Simulation summary

With r2SCAN+rVV10 with HSE06 band edges, we obtain for the hexagonal Pd$_{2}$Si(10$\bar{1}$0)/tetragonal BaTiO$_{3}$(110) contact (remark: this method failed a lab check: a barrier's change between two metals on one substrate) an n-type SBH of 0.0443 eV and a p-type SBH of 3.24 eV.

Calculations on the cubic RuAl(100)/rock-salt NiO(100) contact with r2SCAN+rVV10 with HSE06 band edges (remark: this method failed a lab check: a barrier's change between two metals on one substrate) yield an n-type SBH of 1.57 eV and a p-type SBH of 3.05 eV.

Calculations on a Nb$_{3}$W/HfO$_{2}$ stack with r2SCAN with HSE06 band edges (remark: a learned potential made the glass; doubtful) yield a p-type SBH of 4.09 eV.

With r2SCAN+rVV10, we obtain for a film of trigonal CaZn$_{2}$As$_{2}$(10$\bar{1}$1) on tetragonal AlInP$_{2}$(001) [zincblende (100)] a work of separation of 0.818 J/m2, a shortest nearest-neighbour distance across the interface of 2.32 angstrom and an interfacial dipole energy of -0.383 eV.

With r2SCAN+rVV10 with HSE06 band edges, we obtain for Fddd RuAl2(001) on P63/mmc MoTe2(0001) a valence band offset E$_{v}$(RuAl$_{2}$) − E$_{v}$(MoTe$_{2}$) of 1.01 eV and a conduction band offset E$_{c}$(RuAl$_{2}$) − E$_{c}$(MoTe$_{2}$) of 0.396 eV.

Calculations on tetragonal Ba$_{2}$ZnN$_{2}$(110) deposited on tetragonal CuInSe$_{2}$(101) with r2SCAN+rVV10 with HSE06 band edges yield a valence band offset E$_{v}$(Ba$_{2}$ZnN$_{2}$) − E$_{v}$(CuInSe$_{2}$) of -0.165 eV and a conduction band offset E$_{c}$(Ba$_{2}$ZnN$_{2}$) − E$_{c}$(CuInSe$_{2}$) of 0.277 eV.

With r2SCAN+rVV10 with HSE06 band edges, we obtain for Ni(111)/Ti-terminated tetragonal perovskite-type PbTiO$_{3}$(100) an n-type SBH of 0.955 eV.

With HSE06 + spin-orbit coupling, we obtain for the CdS$_{1-x}$Te$_{x}$ (x = 0.875)–Cd$_{0.5625}$Mg$_{0.4375}$Se$_{0.1875}$Te$_{0.8125}$ heterointerface, coherently strained to (110)-oriented CdTe a conduction band offset E$_{c}$(Cd$_{0.5625}$Mg$_{0.4375}$Se$_{0.1875}$Te$_{0.8125}$) − E$_{c}$(CdS$_{0.125}$Te$_{0.875}$) of 0.366 eV, a valence band offset E$_{v}$(CdS$_{0.125}$Te$_{0.875}$) − E$_{v}$(Cd$_{0.5625}$Mg$_{0.4375}$Se$_{0.1875}$Te$_{0.8125}$) of 0.293 eV, a computed bandgap of CdS$_{0.125}$Te$_{0.875}$ of 1.06 eV and a computed bandgap of Cd$_{0.5625}$Mg$_{0.4375}$Se$_{0.1875}$Te$_{0.8125}$ of 1.72 eV.

Calculations on Cu₂ZnGeS₄(001) covered by Bi₂GeO₅(100) with r2SCAN+rVV10 with HSE06 band edges yield a valence band offset E$_{v}$(Bi$_{2}$GeO$_{5}$) − E$_{v}$(Cu$_{2}$ZnGeS$_{4}$) of -2.81 eV and a conduction band offset E$_{c}$(Bi$_{2}$GeO$_{5}$) − E$_{c}$(Cu$_{2}$ZnGeS$_{4}$) of -0.944 eV.

With r2SCAN+rVV10, we obtain for Pnna GeAsSe(001) on I-43d Bi4Ge3O12(100) a work of separation of 0.285 J/m2, a shortest nearest-neighbour distance across the interface of 1.75 angstrom and an interfacial dipole energy of -0.921 eV.

With r2SCAN+rVV10 with HSE06 band edges, we obtain for P42/mnm TaO2(100) on Fd-3m ZnAl2O4(111) (remark: this method failed a lab check: a barrier's change between two metals on one substrate) an n-type SBH of 2.14 eV and a p-type SBH of 3.90 eV.

Calculations on orthorhombic SrZnO$_{2}$(101) deposited on hexagonal CdS(10$\bar{1}$0) with r2SCAN+rVV10 with HSE06 band edges yield a valence band offset E$_{v}$(SrZnO$_{2}$) − E$_{v}$(CdS) of -0.599 eV and a conduction band offset E$_{c}$(SrZnO$_{2}$) − E$_{c}$(CdS) of 1.06 eV.

Calculations on Pm-3m TiRe(110) on Cmcm BaPdS2(110) with r2SCAN+rVV10 yield a shortest nearest-neighbour distance across the interface of 2.32 angstrom and an interfacial dipole energy of 1.82 eV.

Calculations on Pm-3m NiAl(110) on F-43m GaSb(110) with r2SCAN+rVV10 (remark: this method failed a lab check: work of separation) yield a work of separation of 1.39 J/m2.

With DFT (r2SCAN), we obtain for Ti8N5 in P-4m2 a smallest commensurate supercell area on GaN(0001) with strain ≤ 2% of 158 Å² and a lattice mismatch strain with the GaN(0001) substrate at the best simple match of 23.9 %.

Calculations on single-layer WSSe (Se side down) on an Au(111) electrode with r2SCAN+rVV10 with HSE06 band edges (remark: this method failed a lab check: a barrier's change between two contacts, against spectra) yield an n-type SBH of 1.10 eV and a p-type SBH of 0.829 eV.